DFT results

compound	symmetry	theory	result
NiK2O2	I4/mmm	r2SCAN	density 2.86 g/cm³; energy above competing phases -29 meV/atom; cohesive energy 3.74 eV/atom
HfZnAc2O6	I4/m	r2SCAN	volume 13.7 Å³ per atom
Cs2Sr3Si8	R-3m	r2SCAN	volume 37.2 Å³ per atom
InSCl	R3m	r²SCAN+rVV10	formation energy -1.07 eV per atom
TiBe	Cmcm	r2SCAN	net magnetic moment 0.32 μB per atom
Cu2Ac2O5	P42/mmc	r2SCAN	formation energy -2.35 eV per atom
SnCuY	P63mc	r2SCAN	shear modulus 58 GPa; Young's modulus 141 GPa
SnK2SeS	Pnma	HSE06	theoretical band gap 1.14 eV
Pb2O3	R-3	an optimally tuned hybrid with spin-orbit coupling	theoretical band gap 2.83 eV
TlNa3Br4	Pm-3m	r2SCAN	net magnetic moment 0.00 μB per atom
C3NBr	P21/m	HSE06	theoretical least direct gap 4.74 eV
K2PtF6	P-3m1	HSE06	theoretical least direct gap 4.88 eV